Simulation summary

When regular network Hf-O bond near the interface of a-SiO2 with an a-HfO2 overlayer (2.1 Å into the amorphous HfO2 from interface 1, total charge 0, reaction: Hf-O + HF → Hf-F + H-O) is calculated with RPBE (remark: one path at one site in one model; not checked against measurements), the relative energy of the initial state (zero: separated neutral site and HF gas molecule) is 0.63 eV, the TS energy referenced to the separated reactants, neutral site and gas-phase HF is 1.86 eV and the energy of the final state with respect to the neutral site plus free HF is 1.85 eV. When Sb on In's site at the intrinsic stacking fault on (111) in InSb (space group F-43m) (charge 0) is calculated with PBEsol on rescaled r2SCAN geometries (VASP) (remark: not checked against measurements; the reference site may not be converged), the E_seg at the site nearest the fault plane, negative for binding is -0.063 eV. When F on O's site in amorphous In-Ga oxide (In:Ga = 2:1) (at an O site originally bonded to Ga at 1.85 Å, In at 2.17 Å, In at 2.18 Å, Ga at 2.23 Å) is calculated with HISS (remark: a learned potential made the glass; not checked against measurements; one site in one model), the Ec − ε(-/+) is -0.63 eV. When W ad-cluster of 4 atoms on Ag(111) (unreacted adsorbed state) is calculated with r2SCAN+rVV10 (remark: this method missed its lab check), the energy of the heaped or upright form less the flat-lying form is 0.23 eV. We ran transition-state theory on r2SCAN+rVV10 on MoO2Cl2 adsorbed on a full inhibitor layer of bis(dimethylamino)dimethylsilane (bound by SiMe2(NMe2)2 + H* → SiC4H12N* + C2H7N; 2.0 per nm²), less one molecule per cell, on amorphous TiO2 with 4.1 OH per nm² (1.46 nm² cell, gas at 10 Pa) (remark: not checked against measurements; one patch of a glass that a learned potential made; with estimated vibrations) and found that its log10 θeq of the intact molecule at 400 °C, neglecting reactions is -5.3. When the I2 stacking fault on (0001) in Zr (space group No. 194) (biaxially stretched by 2% in the plane) is calculated with r2SCAN (remark: not checked against measurements), the planar fault energy is 301 mJ/m². When an O atom (neighbours Ga at 1.91 Å (which has 4 O), Zn at 2.04 Å (4 O), In at 2.14 Å (5 O), In at 2.21 Å (6 O); 3.8 Å from the defect) at an O vacancy (charge +2; the missing O was bonded to 2 In, 1 Ga and 1 Zn; nearest metals Ga at 2.3 Å, In at 2.3 Å, In at 2.5 Å, Zn at 2.7 Å and In at 3.6 Å) in a-In–Ga–Zn–O with cation ratio In:Ga:Zn = 4:1:1 is calculated with LAK with a full core hole on r2SCAN geometries (remark: such values missed their lab check; a learned potential made the glass; includes a lasting rearrangement of the glass), the O K-edge absorption onset shift relative to the same atom without the defect is 0.39 eV and the shift in the center of gravity of the O K-edge absorption relative to the same atom without the defect is -0.06 eV. We ran vdW-DF2 on HfCp(NMe2)3 adsorbed on bare NiSi(010), in the setting Pnma, whose b is the shortest axis (adsorbed as the whole molecule, 0.44 per square nanometre) (remark: not checked against measurements; the thin slab distorts; the surface is metastable, as it has a lower form) and found that its adsorption energy (negative if bound) is -0.78 eV. When an O atom (of a hydroxyl; neighbours Zn at 2.02 Å (which has 5 O), Zn at 2.03 Å (4 O), In at 2.45 Å (6 O); H at 0.973 Å; 0.97 Å from the defect) at interstitial H (charge +1; as a hydroxyl; nearest metals Zn at 2.4 Å, In at 2.5 Å, Zn at 2.5 Å, In at 2.6 Å and In at 2.6 Å) in a-In–Ga–Zn–O with cation ratio In:Ga:Zn = 4:2:3 is calculated with HSE06 ΔSCF on r2SCAN geometries (remark: a learned potential made the glass; without the cell's charged background, about 0.2 eV higher per unit of positive charge), the oxygen 1s core-level binding energy minus its mean value in the film without defects is 1.54 eV. We ran PBEsol on the point defect Pd_Au in fcc Au (remark: this method missed its lab check) and found that its ΔEf at a hydrostatic volume change ΔV/V0 = -1.5% is -46 meV, its ΔEf at a hydrostatic volume change ΔV/V0 = +1.5% is 43 meV, its change in defect formation energy at -2% biaxial strain in the (111) plane is -33 meV, its change in defect formation energy at +2% biaxial strain in the (111) plane is 46 meV, its ΔEf at -1% strain under uniaxial stress along [100] is 0 meV and its ΔEf at +1% strain under uniaxial stress along [100] is 3 meV. When the point defect La_Ga in wurtzite GaN (neutral defects, 1 × 10²⁰ cm⁻³, directionally averaged) is calculated with r2SCAN + T-matrix and Boltzmann transport (remark: this method missed its lab check), the 300 K lattice thermal conductivity with phonon MFPs boundary-limited to 20 nm is 16.3 W/(m K), the 300 K lattice thermal conductivity with phonon MFPs boundary-limited to 100 nm is 34.6 W/(m K) and the 300 K lattice thermal conductivity with phonon MFPs boundary-limited to 1000 nm is 57.0 W/(m K). When a cluster of 6 palladium atoms on the ruthenium (0001) surface with a quarter monolayer of oxygen ordered (2×2) in hcp hollow sites (lowest-energy non-flat-lying structure) is calculated with r2SCAN+rVV10 (remark: the slab's magnetism may be an artefact), the shortest Pd-Pd internuclear distance in the cluster is 2.57 Å, the distance to the nearest surface Ru atom is 2.61 Å, the Bader net charge on the supported cluster (positive = electron-deficient) is -0.28 e, the net Hirshfeld spin moment of the cluster is 0.0 Bohr magnetons and the cluster–support adhesion energy, E_adh (gas-phase cluster fixed in the adsorbed geometry as reference, positive for binding) is 11.79 eV. We ran transition-state theory on CCSD(T)//PBE0-D3(BJ) on the gas-phase reaction Ge(Me-amd)2 + H2O → Ge(OH)(Me-amd) + HMe-amd (Me-amd: N,N'-dimethylacetamidinato) (remark: not checked against measurements; the barrier from the reactants' complex may be much higher) and found that its log10 of the effective first-order rate constant in s⁻¹ for 100 Pa of coreactant at 200 °C is -2.9, its log10 of the effective first-order rate constant in s⁻¹ for 100 Pa of coreactant at 300 °C is -2.0 and its log10 of the effective first-order rate constant in s⁻¹ for 100 Pa of coreactant at 400 °C is -1.3. We ran r2SCAN on an In atom (bonded to 5 O; to 6 O without the defect; 2.94 Å from the defect) at interstitial H (charge -1; as H on metal; nearest metals In at 1.8 Å, Zn at 1.9 Å, Ga at 2.7 Å, In at 2.9 Å and In at 3.3 Å) in a-In–Ga–Zn–O with cation ratio In:Ga:Zn = 3:1:1 (remark: not checked against measurements; a learned potential made the glass; usually not the lowest form at this charge; without the cell's charged background, about 0.2 eV higher per unit of positive charge; with the core hole its sign may differ) and found that its ΔEB(In 1s, initial state) with respect to the pristine-film In average is 0.30 eV and its initial-state contribution to the In 1s binding energy shift, referenced to the same atom with no defect present is 0.05 eV. When the etch step *IrO2 + *O → IrO3(g) (the Ir is an adatom, and takes O from the terrace) on Ir(111) with 1.0×10¹⁴ cm⁻² O adsorbed on the terrace (in-plane supercell area: 1.02 nm2) is calculated with transition-state theory on rev-vdW-DF2//r2SCAN+rVV10 (remark: not checked against measurements; a higher saddle may lie on the way; the products lie above the transition state), the log10 of the rate constant for crossing the barrier (in s⁻¹) at 25 °C is -4.2, the log10 of the rate constant for crossing the barrier (in s⁻¹) at 250 °C is 3.1 and the log10 of the rate constant for crossing the barrier (in s⁻¹) at 600 °C is 7.0. When the point defect Co_B in c-BN (minimum-energy configuration at every charge state) is calculated with r2SCAN (remark: the spin is unsure; not checked against measurements), the ε(-/0) − Ev is 1.94 eV, the linear pressure coefficient of ε(0/-1) − E_VBM is 8 meV/GPa and the pressure coefficient of the energy separation from the (0/-1) level up to the CBM is -4 meV/GPa.